DFT results

When a shorted FeCAP made of (001)-oriented Pca21 Hf0.5Zr0.5O2 and (111)-oriented, tantalum-terminated TaN electrodes (8 cation planes thick, ordered alloy, rock-salt TaN strained to fit the film, abrupt single-domain model, polarization counted from cubic fluorite, with 1/2 O removed and 1/2 N added for each outermost cation at its top interface, polarized toward the top interface) is calculated with PBEsol with a finer k-mesh on r2SCAN+rVV10 geometries (remark: not checked against measurements; an electrode reconstructed; an electrode reconstructed in the reference capacitor; includes any change in the interface's reconstruction), the energy change from the stoichiometric interface (relative to O2 and N2 at 0 K, uncorrected) is 2.11 eV per O replaced.